Simulation summary

gaseous MoI5 (name: molybdenum pentaiodide) was studied in ωB97M-V//ωB97X-D3(BJ), where its contribution of molybdenum 4d atomic orbitals to the molecular orbital holding the excess electron in the relaxed anion equals 62 %, its contribution of iodine 5p atomic orbitals to the molecular orbital holding the excess electron in the relaxed anion equals 36 % and its rms radius of the added electron's orbital at the anion equilibrium geometry equals 2.0 Å.

Within LAK + Boltzmann transport with a constant mean free path, hexagonal CaGaSn (space group P6_3/mmc, #194) (r2SCAN structure) (remark: the same calculation in r2SCAN missed its lab check; a component's sign depends on the scattering that is assumed) is found to have a normal Hall coefficient at 295 K (low field along a, negative for n-type conduction) of -51.1 ×10⁻¹⁰ m³/C, an ordinary Hall resistivity per unit field ρH/B at 295 K for weak B along c (negative for electron-like conduction) of -48.3 ×10⁻¹⁰ m³/C and an ordinary ⟨RH⟩ (295 K, B → 0, orientation average) of -50.2 ×10⁻¹⁰ m³/C.

Ag at the Σ7 (111) twist grain boundary in fcc Cu (substituting for Cu, 0.86 solute atoms per nm²) was studied in r2SCAN + Landauer transport (remark: this method missed its lab check on pure metals' clean boundaries; the solute changed the boundary's structure; may not be converged), where its RA_doped − RA_clean equals 0.002 fΩ m², its RA product equals 0.105 fΩ m², its electron reflection coefficient R (mean) equals 10.5 % and its Landauer–Büttiker conductance per unit area equals 0.9981 ×10¹⁵ S/m².

Within rev-vdW-DF2, the surface reaction CHCCH_ads → CHC_ads + CH_ads over Mo(321) (remark: not checked against measurements) is found to have a reaction energy E_rxn, non-interacting separate adsorbates of -0.50 eV.

The complex of substitutional Cu_Al with off-centre F_Al in cubic Al (aluminum) (space group Fm-3m, #225) (108-site supercell, 4.51 Å apart, on lattice sites 4.88 Å apart, sharing 1 host neighbour, F beside 3 Al) was studied in RPBE on rescaled r2SCAN geometries (remark: the same calculation in r2SCAN missed its lab check on indium's pairs in Cu and Ag; takes r2SCAN's k-mesh correction, which is too large for this functional; may include binding to the vacancy beside F; may not be converged with the k-mesh), where its binding energy Eb (positive values indicate an attractive interaction) equals 0.075 eV.

Within transition-state theory on r2SCAN+rVV10 with RPBE's prefactor, a single Ru adatom on Co(0001) with Pd in a quarter of its top layer (remark: not checked against measurements; the added element's arrangement is assumed; the prefactor is assumed, and may be tenfold off) is found to have an adatom-surface atom exchange rate per path at 25 °C of 7.4e-13 s⁻¹, an adatom-surface atom exchange rate per path at 100 °C of 7.4e-08 s⁻¹, an adatom-surface atom exchange rate per path at 250 °C of 0.037 s⁻¹ and an adatom-surface atom exchange rate per path at 400 °C of 54 s⁻¹.

the Si–Rh pair (neutral atoms, isolated) (lowest electronic state found, classical scattering by the repulsive part of the potential, Rh striking Si at rest, by laboratory energy) was studied in scalar-relativistic r2SCAN (remark: not checked against measurements), where its nuclear stopping cross section per target atom at a projectile energy of 466 eV equals 561 eV Å², its nuclear stopping cross section per target atom at a projectile energy of 1399 eV equals 1060 eV Å², its nuclear stopping cross section per target atom at a projectile energy of 4664 eV equals 1780 eV Å² and its nuclear stopping cross section per target atom at a projectile energy of 13992 eV equals 2570 eV Å².

the reaction MoF6* + SiH3* → MoF5* + SiH3F* on Si-terminated Mo3Si(110) was studied in harmonic transition-state theory on optB88-vdW//rev-vdW-DF2 (remark: the same calculation in rev-vdW-DF2 missed its lab check on barriers; DFT didn't follow the whole path; further bonds break past the saddle), where its log10 of the forward rate coefficient in s⁻¹ per surface site at 200 °C, for unit coverages of the reactants equals 5.4, its log10 of the forward rate coefficient in s⁻¹ per surface site at 300 °C, for unit coverages of the reactants equals 6.5, its log10 of the forward rate coefficient in s⁻¹ per surface site at 400 °C, for unit coverages of the reactants equals 7.2 and its log10 of the reverse rate coefficient in s⁻¹ per surface site at 300 °C, for unit coverages of the reacting species equals -3.9.

the GeHCl2 + H⁺ + 2e⁻ channel in the electron ionization of gas-phase GeH2Cl2 was studied in B2GP-PLYP-D3(BJ)//ωB97X-D3(BJ) (remark: not checked against measurements), where its thermodynamic threshold (T = 0 K) equals 16.93 eV.

one Cr atom on suspended single-layer 1T-SnS2 with a closest-spaced pair of V_S, one per face (where it lands) was studied in r2SCAN+rVV10 (remark: the spin state depends on the k-mesh), where its local magnetic moment on the Cr atom from Hirshfeld partitioning equals 3.05 μB and its total spin magnetic moment equals 4 μB.

O interstitial in amorphous Ga-Zn-O (Ga:Zn = 5:1) (at a site where it rests at charge 0 as a peroxide ion, with O bonded to Zn at 2.05 Å, Ga at 2.11 Å, Ga at 2.34 Å, and O bonded to Ga at 1.83 Å) was studied in HSE06 (remark: a learned potential made the glass; not checked against measurements, and a related check on crystals missed; a single hole may be bound too weakly; one site in one model), where its charge-state transition level (0/1-) under the CBM equals 1.33 eV, its charge-state transition level (1-/2-) under the CBM equals 1.88 eV, its charge-state transition level (0/1-) referenced to the VBM equals 2.17 eV and its charge-state transition level (1-/2-) referenced to the VBM equals 1.62 eV.

The reaction O-H* + Hf(MeCp)2Me(OMe) → O-Hf(MeCp)2(OMe)* + CH4 (Hf(MeCp)2Me(OMe) = methoxo(methyl)bis(methylcyclopentadienyl)hafnium) at a full inhibitor layer of butylphosphonic acid (bound by BuPO3H2 + OH* → PC4H10O3* + H2O; 3.4 per nm²), less one molecule per cell, on a-SiO2 (4.1 OH/nm²) (1.45 nm² cell) was studied in rev-vdW-DF2//r2SCAN+rVV10 (remark: not checked against measurements; a spectator ligand has slipped on or left its metal; one patch of a glass that a learned potential made; the slab has a lower form), where its ΔE‡ relative to the separated reactants equals 0.61 eV, its activation barrier from the adsorbed state equals 1.44 eV, its change in transition-state energy on inhibition, inhibited minus uninhibited, most favourable site on each surface equals 1.32 eV, its final-state energy with products adsorbed, relative to reactants at infinite separation equals -0.71 eV and its ΔE, separated reactants → separated products equals -0.93 eV.

the gas-phase reaction Ir(allyl)(chd) + NH3 → Ir(NH2)(chd) + propene (chd: 1,3-cyclohexadiene) was studied in transition-state theory on PBE0-D3(BJ) (remark: not checked against measurements; the barrier from the reactants' complex may be much higher), where its log10 of the pseudo-first-order rate constant in s⁻¹ at 100 Pa of co-reactant and 200 °C equals -4.0, its log10 of the pseudo-first-order rate constant in s⁻¹ at 100 Pa of co-reactant and 300 °C equals -2.9 and its log10 of the pseudo-first-order rate constant in s⁻¹ at 100 Pa of co-reactant and 400 °C equals -2.2.

polar orthorhombic (Pca21) ZrO2 with N on 3.12% of the anion sites and F on 3.12% of the anion sites (stress-free, Zr32O60N2F2 cell, single domain, axis 1 the long one and 3 along the polarization as counted from fluorite) was studied in LDA (remark: not checked against measurements), where its e33 equals -1.45 C/m², its e31 equals -1.09 C/m², its e32 equals -1.55 C/m², its e15 equals -0.18 C/m² and its e24 equals 0.70 C/m².

Within r2SCAN ΔSCF on r2SCAN+rVV10 geometries, a C atom (in C8H24N4Ta; bonded to 3 H and N; one of 8 alike) of reacted Ta(NMe2)5 (split into C8H24N4Ta (on Al and O) and C2H6N (on Al)) on pristine (0001) facet of α-phase Al2O3 (coverage 0.73 per nm²) (remark: its lab check passed, but had no case like this; other products may be lower) is found to have a C 1s BE (vs. E_vac of the adsorbate-free surface, one-point calibration to experiment) of 290.91 eV.

the gas-phase dissociation SiF2(OSiMe3) → SiF2 + OSiMe3 was studied in B2GP-PLYP-D3(BJ)//ωB97X-D3(BJ) (remark: not checked against measurements), where its bond dissociation energy at 0 K equals 3.83 eV.

Within rev-vdW-DF2, SiClI3 adsorbed on Si-terminated PtSi(011) (axes b < a < c) (remark: a pose with a barely broken bond is lower; some starts fell apart, so it may be short-lived) is found to have a ΔZPE of adsorption of 0.01 eV, a Bader net charge Q_ads of -0.01 e, an adsorption-induced work function change at a coverage of one adsorbate per 1.58 nm² of -0.06 eV and a highest harmonic vibrational frequency of the adsorbate of 532 cm^-1.

Within r2SCAN, an O atom (bonded to 1 In, 1 Ga and 2 Zn; 2.42 Å from the defect) at an O vacancy holding two H (charge 0; as two H on metals; the missing O was bonded to 2 Ga and 1 Zn; nearest metals Zn at 1.7 Å, Ga at 2.0 Å, Ga at 2.7 Å, Zn at 2.8 Å and Zn at 3.5 Å) in amorphous InGaZnO4 of low density (5.24 g/cm³) (remark: not checked against measurements; a learned potential made the glass; includes a lasting rearrangement of the glass; with the core hole its sign may differ) is found to have an O 1s BE shift (initial state only) vs. mean O BE of the defect-free film of 0.55 eV and an initial-state oxygen 1s core-electron binding energy minus that of the same atom without the defect of 0.43 eV.

free-standing wz-AlN(0001) (bulk space group P6_3mc, thickness of 7 cation layers) (bare) was studied in r2SCAN+rVV10 (remark: not checked against measurements; it may have no barrier to the lower form; only metastable), where its average bond length of 3-fold coordinated N at the negative polar surface equals 1.82 Å and its average Bader charge of 3-fold cation-coordinated nitrogen at the negatively polarized surface equals -2.05 e.

Carbon incorporated on the oxygen sublattice adjacent to aluminum incorporated on the indium sublattice in bixbyite indium oxide (charge +4, C1 symmetry, local vibrational mode: the 5th highest of 7 found about its light atoms, mainly a stretch of O-Al) was studied in r2SCAN (remark: its lab check passed, but had no case like this; further local modes may be missing), where its ¹²C→¹³C isotope shift of the harmonic frequency for the defect's C atom equals -1.2 cm^-1 and its change in harmonic vibrational frequency on ¹⁸O labelling of one ¹⁶O lying 1.75 Å from the Al of the defect equals -27.7 cm^-1.

Mn-substituted polar orthorhombic ZrO2 with Mn on 3.12% of cation sites and 1.56% of the O sites vacant to compensate it (stress-free, one quasi-random Zr31MnO63 cell, uniform polarization reversal through the tetragonal structure) was studied in r2SCAN (remark: the same calculation in r2SCAN+rVV10 missed its lab check; real films switch at far lower fields), where its intrinsic Ec from the steepest slope of the path (forward) equals 8.7 MV/cm and its backward-switching intrinsic Ec, from the steepest gradient of the energy–polarization path equals 6.8 MV/cm.

Tantalum incorporated on the silicon sublattice in β-silicon nitride (space group P6_3/m, #176) (net spin 0 μB at charge +1 and 1 μB at charge 0) was studied in HSE06 (remark: such values missed their lab check), where its reorganization energy in charge state +1, from the optimized geometry of charge state 0 equals 0.76 eV, its SHR in charge state +1, from the geometry of charge state 0 equals 17, its ħΩ (charge +1, +1/0 configuration coordinate) equals 37 meV, its reorganization energy in charge state 0, from the optimized geometry of charge state +1 equals 0.72 eV, its SHR in charge state 0, from the geometry of charge state +1 equals 16 and its ħΩ (charge 0, +1/0 configuration coordinate) equals 36 meV.

Within r2SCAN on r2SCAN+rVV10 geometries, an isolated slab with 8 metal-atom layers built from bulk Fm-3m HfO2 in the (110) orientation (with 2 H2O taken up on each face per 36 Å² cell) (remark: not checked against measurements; the film left that phase as it relaxed, and what it became depends on the search) is found to have a surface excess energy per unit area relative to the parent crystal and gaseous H2O at 0 K, averaged over both sides of -0.434 J m-2 and an energy with respect to the bulk monoclinic (P21/c) phase and isolated H2O at 0 K of 111.7 meV per cation.

The reaction Ga(CH3)3(g) + H* → Ga(CH3)2* + CH4(g) (exchange with a surface group; the two bonds swap partners) at a surface Si atom on H-covered Si(001)-2×1 (2.36 nm² cell) was studied in transition-state theory on rev-vdW-DF2//r2SCAN+rVV10 (remark: not checked against measurements), where its log10 surface reaction rate constant (s⁻¹, from the adsorbed state, 800 °C) equals 7.3 and its log10 surface reaction rate constant (s⁻¹, from the adsorbed state, 1000 °C) equals 8.0.

Within rev-vdW-DF2, an adlayer of atomic I on Si-terminated IrSi(011) (axes b < a < c) (1.57 nm² cell) (remark: not checked against measurements; lies above a mixture of thinner and denser layers in rev-vdW-DF2) is found to have an E_f per adsorbate at 8.3 nm⁻² (average, referenced to I2(g)) of -1.18 eV and an E_f per adsorbate at 8.9 nm⁻² (average, referenced to I2(g)) of -1.10 eV.

Mo at the coincidence-site interface formed by Ru(0001) and low (α) quartz SiO2(0001) with O termination (one solute atom per 0.82 nm², matched at 13:4 surface cells, rotated by 13.9°, SiO2 strained by -0.9% and -0.9%) was studied in PBEsol (remark: not checked against measurements; an idealized interface, with no sites tried inside the SiO2), where its minimum segregation energy over all sites, relative to a substitutional site in bulk Ru (negative if bound) equals -1.14 eV.

Within ωB97M(2)//PBE0-D3(BJ), the gas-phase reaction In(nBu)Cl2 → InHCl2 + C4H8 (C4H8: 1-butene) (remark: not checked against measurements) is found to have a molar enthalpy of reaction, Δ_rH_m, at 298 K of 113.1 kJ mol⁻¹.

An O atom (bonded to 1 In and 3 Zn; 3.73 Å from the defect) at an O vacancy holding two H (charge +2; as one H on metal and a hydroxyl; the missing O was bonded to 2 In and 2 Zn; nearest metals In at 2.2 Å, In at 2.6 Å, Zn at 2.7 Å, Zn at 3.0 Å and In at 3.8 Å) in In-Ga-Zn oxide (amorphous, 2:1:2 metal atomic ratio) was studied in LAK on r2SCAN geometries (remark: such values missed their lab check; a learned potential made the glass; the structure isn't a minimum in HSE06; the sign means little, as η is near 1), where its ¹⁷O QCC (C_Q) equals 1.72 MHz.

Y/Al co-doped CaTiO3 perovskite (6 Y replacing Ca and 6 Al replacing Ti per 8 f.u.) (one quasi-random cell, stress-free, space group Pm, pseudocubic axes a ≤ b ≤ c) was studied in r2SCAN+rVV10 (remark: this method missed its lab check; the perovskite cell's tilts and polarity may come from its cation order), where its soft-mode wavenumber along a equals 209 cm^-1, its frequency of the soft mode polarized along b equals 227 cm^-1, its soft TO mode frequency for E ∥ c equals 242 cm^-1, its a-axis soft-mode contribution normalized to the a-axis ionic dielectric constant equals 0.32, its soft-mode fraction of the ionic dielectric constant along b equals 0.14 and its ratio of the soft-mode dielectric strength to the ionic permittivity along c equals 0.16.

Within PBEsol (partly with r2SCAN force constants) + T-matrix and Boltzmann transport, a substitutional zinc impurity in cubic C (carbon) (space group Fd-3m, #227) (charge +1, 3 unpaired electrons, no free-carrier scattering) (remark: the same calculation in r2SCAN missed its lab check on dopants that give free carriers; leaves out scattering by the defect's spin or reorientation; from a small supercell, whose images affect the defect strongly) is found to have a lattice thermal conductivity κL (300 K, 1e17 defects/cm³) of 2290 W/m-K, a kL (300 K, defect conc. 1e18 cm⁻³) of 2150 W/m-K, a κph (T = 300 K, n_def = 1 × 10¹⁹ cm⁻³) of 1560 W/m-K and a phononic thermal conductivity at 300 K with 1 × 10²⁰ defects per cubic centimeter of 592 W/m-K.

Within ωB97M-V//ωB97X-D3(BJ), the gas-phase dissociation HfCl3(NHMe)⁺ → HfCl3⁺ + NHMe (remark: not checked against measurements) is found to have a dissociation energy at 0 K of 3.15 eV.

Within ωB97M(2)//PBE0-D3(BJ), the gas-phase reaction Ti(N(CH3)2)2Cl2 → Ti(CH3NCH2)Cl2 + HN(CH3)2 (remark: not checked against measurements) is found to have a 298 K enthalpy of reaction of 219.5 kJ mol⁻¹.